DFT results

Task: estimate the r2SCAN+rVV10 result for the reaction Hf-O + NH3 → Hf-NH2 + H-O of one molecule with one Hf-O bond in amorphous Hf2Si2O5N2 (at one 2.03 Å bond picked as typical, with the attacked Hf bonded to 5 O and 1 N, and the leaving O to 1 Si and 2 Hf at angles of 84° and 131° to the bond) (remark: a learned potential made the glass; other bonds change too).
Answer: zero-point correction to the energy of the molecule beside the bond before it reacts (relative to the free gas and the empty glass) 0.17 eV

Task: estimate the PBEsol on HSE06 geometries result for Al on La's site next to Al on La's site in hexagonal La2O3 (P-3m1) (charge +1, spin 1/2, about C1 symmetry, nucleus: La with 7 O at 2.31 to 2.75 Å, 2.75 Å from the atom with the most spin).
Answer: net spin on the atom (in its Voronoi cell) 0.007 electrons